{"compound": "CaAs", "space_group": "#189", "method": "r²SCAN+rVV10", "density [g/cm³]": 3.67, "energy above competing phases [meV/atom]": -35, "cohesive energy [eV/atom]": 3.93}
{"compound": "CsZnFeSe3", "space_group": "#40", "method": "r²SCAN+rVV10", "volume [Å³/atom]": 28.4}